Simulation summary

## slab model of the monoclinic Hf₀.₅Zr₀.₅O₂ (-111) surface (P21/c, free-standing, 5 cation layers), layered Hf/Zr ordering, 3 adsorbed H₂O per face, 44 Å² surface cell
PBEsol on r²SCAN+rVV10 geometries results
remark: not checked against measurements; sensitive to the arrangement of H
magnitude of the difference between its faces' vacuum levels: 0.01 eV